Computed values

Crystal & Space group & Case & Method & Remark & Result \\
\hline
tetragonal GaAs & P4$_2$/mnm, tetragonal & +3.6% biaxial strain in the (001) plane & Tersoff (force field) & - & energy relative to the unstrained structure 14.71 meV atom⁻¹; average in-plane stress (σ$_{xx}$ + σ$_{yy}$)/2 (tensile > 0) 2.866 GPa \\
In2MnZnF6 & Fm-3m & +2% biaxial strain in the (110) plane, other dimensions held & MACE-MPA-0 (machine-learned potential) & - & lowest q = 0 optical phonon frequency ν$_{opt}$ (minus sign if imaginary) -33.06 1/cm \\
monoclinic Ca$_2$Co$_2$Ge$_2$C & C2/m, monoclinic & - & DFT-LDA & doubtful: it includes the strain energy of another functional's geometry & formation energy from the elements -0.51 eV per atom \\
tetragonal MgCd$_4$O$_5$ & I$\bar{4}$, tetragonal & -0.75% uniaxial strain along [001] & HSE06 hybrid DFT & - & computed minimum direct band gap 1.635 eV; energy relative to the unstrained structure 0.093 meV atom⁻¹; stress along the uniaxial loading direction (positive for tension) -0.255 GPa \\